Simulation summary

PBEsol+D3(BJ) run on Mg4CuZn, (100) film, about 13 Å thick finished: N(E) within ~0.2 eV of EF = 0.429 states/eV per atom
PBEsol run on Pt2CuZn(100) (I4/mmm), film 5.9 angstroms in thickness finished: N(E) within ~0.2 eV of EF = 0.516 states/eV per atom
MS0 run on TiZn3 (P63/mmc), (0001) surface, 8.5 Å film finished: N(E) within ~0.2 eV of EF = 0.681 states/eV per atom
HISS run on La6IrSn2 (P-62m) finished: N(E) within ~0.2 eV of EF = 0.988 states/eV per atom
r²SCAN run on CoPd3(100) (I4/mmm), film 3.8 angstroms in thickness finished: N(E) within ~0.2 eV of EF = 1.040 states/eV per atom, spin polarization near EF = -67.51 %, highest spin magnetic moment among all atomic sites = 2.364 μ_B
HSE06 run on CaMgLa2(110) (P4mm), film 10.4 angstroms in thickness finished: N(E) within ~0.2 eV of EF = 0.936 states/eV per atom
HSE06 run on V3WAl2C2(11-20) (P3m1), film 4.4 angstroms in thickness finished: N(E) within ~0.2 eV of EF = 0.223 states/eV per atom
PBEsol run on MoPd7 (I4/mmm) finished: N(E) within ~0.2 eV of EF = 0.928 states/eV per atom, Voigt–Reuss–Hill shear modulus = 85.00 GPa, Young's modulus E in the Hill approximation = 225.7 GPa, second-order elastic constant C11 = 297.1 GPa, second-order elastic constant C12 = 177.8 GPa, second-order elastic constant C13 = 180.6 GPa
HSE06 run on Ag7Cu3(010) (Amm2), film 6.0 angstroms in thickness (remark: doubtful) finished: N(E) within ~0.2 eV of EF = 0.284 states/eV per atom
PBEsol run on KPtF6(11-20) (R-3), film 11.2 angstroms in thickness finished: N(E) within ~0.2 eV of EF = 1.528 states/eV per atom
OFR2 run on RuH (Fm-3m) finished: N(E) within ~0.2 eV of EF = 0.577 states/eV per atom, ⟨vF⟩ = 5.971 10⁵ m/s
PBEsol run on La3Rh2AgIn3 (P-62m) finished: N(E) within ~0.2 eV of EF = 0.721 states/eV per atom
HSE06 run on Mg5IrPd4(110) (P4/mmm), film 9.0 angstroms in thickness (remark: doubtful) finished: N(E) within ~0.2 eV of EF = 0.324 states/eV per atom
v2-sregTM run on MgAuSb(110) (F-43m), film 9.1 angstroms in thickness finished: N(E) within ~0.2 eV of EF = 0.157 states/eV per atom
r²SCAN run on ScPt, (110) film, thickness ≈ 14 Å finished: N(E) within ~0.2 eV of EF = 0.573 states/eV per atom
LDA run on Cu3Ge (I4/mmm) finished: N(E) within ~0.2 eV of EF = 0.266 states/eV per atom, ⟨vF⟩ = 8.424 10⁵ m/s
mBEEF run on MnAl (Pm-3m), (110) surface, 6.2 Å film finished: N(E) within ~0.2 eV of EF = 0.594 states/eV per atom, spin polarization near EF = -55.17 %, highest spin magnetic moment among all atomic sites = 3.818 μ_B
WC run on Ti3W2Zn (P4/mmm), (110) surface, 4.5 Å film finished: N(E) within ~0.2 eV of EF = 1.465 states/eV per atom
PBEsol run on PtNiCu6(010) (C2/m), film 5.5 angstroms in thickness (remark: doubtful) finished: N(E) within ~0.2 eV of EF = 0.622 states/eV per atom
r²SCAN run on La2H5(110) (I41/amd), film 3.9 angstroms in thickness finished: N(E) within ~0.2 eV of EF = 0.196 states/eV per atom
r2SCAN+SOC run on HfZr2Ga2(100) (P4/mbm), film 3.6 angstroms in thickness finished: N(E) within ~0.2 eV of EF = 1.662 states/eV per atom
PBEsol run on Mg2Y3Au2AgIn (Amm2), (110) surface, 5.8 Å film finished: N(E) within ~0.2 eV of EF = 0.873 states/eV per atom
r²SCAN run on Au5Zn2Al2(001) (C2/m), film 5.2 angstroms in thickness finished: N(E) within ~0.2 eV of EF = 0.268 states/eV per atom
PBEsol run on BaCa2Mg, (110) film, film thickness ~12 Å, plane indexed on the ordered lattice finished: N(E) within ~0.2 eV of EF = 1.338 states/eV per atom